DFT results

model SiOCH: methylated a-SiO2, 2.8 Si-CH3 nm⁻², 1.4 OH nm⁻², reaction [C4H12NSi]* + Ru(chd)(CO)3 → [C4H12NSi]Ru(chd)(CO)2* + CO (Ru(chd)(CO)3 = tricarbonyl(1,3-cyclohexadiene)ruthenium) at a full inhibitor layer of bis(dimethylamino)dimethylsilane (bound by SiMe2(NMe2)2 + H* → SiC4H12N* + C2H7N; 0.7 per nm²), 1.45 nm² cell | HSE06-D3(BJ)//r2SCAN+rVV10 (remark: not checked against measurements; an unconfirmed saddle; one patch of a glass that a learned potential made; the slab may have a lower form) | E_TS relative to the separated reactants 1.27 eV | energy barrier with respect to the adsorbed state 1.97 eV
reaction Ru(Me-amd)2(CO)2* + H* → Ru(Me-amd)(CO)2* + HMe-amd* on Ru(10-11), HMe-amd: N,N'-dimethylacetamidine, Me-amd: N,N'-dimethylacetamidinate | harmonic transition-state theory on rev-vdW-DF2 (remark: this method missed its lab check on barriers; the saddle is only one stage's, and another may be higher; DFT didn't follow the whole path) | log10 k_fwd (s⁻¹ per site, unit coverages) at 200 °C -5.3 | log10 k_fwd (s⁻¹ per site, unit coverages) at 300 °C -1.9 | log10 k_fwd (s⁻¹ per site, unit coverages) at 400 °C 0.4 | log10 of the backward rate constant in site⁻¹ s⁻¹ at 300 °C and unit coverages -7.5
O/Pd(111) penetration TS, 1.7 O atoms/nm², between its most stable site on the surface and that up to 2.15 Å deep | rev-vdW-DF2 | frozen-host vibration frequency of the oxygen atom for the softer of its two modes transverse to the path 319 cm-1 | O local vibrational mode (LVM) frequency, higher of two normal to the migration path, host frozen 477 cm-1
cyclo[C(CHC)CHCHCHCH]* → CHCHCHCHCCHC* on Rh(111) | RPBE//rev-vdW-DF2 | barrier height from the adsorbed reactant to the transition state 1.20 eV
Ni5Al3 (space group Cmmm), with the a axis shorter than b | TASK (remark: not checked against measurements) | Sharvin conductance per unit area through the (111) plane 0.620 ×10¹⁵ S/m² | average Sharvin conductance per unit area over all plane orientations 0.596 ×10¹⁵ S/m²
complex of one oxygen vacancy and 2 hydrogen atoms near the a-HfO2/a-SiO2 interface, 0.3 Å into the amorphous HfO2 from interface 1 | r2SCAN (remark: one site in one model; the passivant doesn't stay bonded at the defect; a nearby site is lower; a lower state of another sort isn't counted; an unsure charge correction; the same calculation in HSE06 missed its lab check) | trap energy E_T − E_V for the +4/+2 transition, with respect to the a-HfO2 valence band 1.53 eV
the gas-phase reaction WOCl4(OH2) → WOCl4 + H2O | r2SCAN-D4//PBE0-D3(BJ) (remark: this method missed its lab check) | ΔH_diss(298 K) of the bond 57.4 kJ/mol
P42/nmc-phase ZrO2 whose cation sites are 18.8% Sc and whose O sites are 4.69% vacant, the vacancies compensating the dopant, stress-free, one quasi-random Zr26Sc6O61 cell | LDA (remark: not checked against measurements) | calculated bandgap energy (counting any defect levels) 3.82 eV